First-principles data

## BaGa4 (space group I4/mmm), point defect Ca_Ba, on 1 of 5 sublattice sites
hybrid DFT (HSE06) results
substitution energy: 0.59 eV